Calculations on Hf on Si's site at the quadruple Shockley stacking fault (4,4) on (0001) in SiC (space group P63mc) (4H polytype, Zhdanov numbers counted towards the Si face, charge 0) with PBEsol on rescaled r2SCAN geometries (VASP) (remark: not checked against measurements) yield a segregation energy E_seg from a cubic site in the bulk to the site nearest the stacking-fault plane (negative values indicate attraction) of 0.200 eV and a minimum segregation energy over sites near the fault (with respect to the cubic site in the bulk, negative for attraction) of 0.010 eV.
With PBEsol on r2SCAN geometries, we obtain for Sn_Ru at the (0001) I2 stacking fault in Ru (ruthenium) (space group P6_3/mmc) (remark: not checked against measurements; the reference site may not be converged) an E_seg at the site nearest the fault plane, negative for binding of -0.796 eV.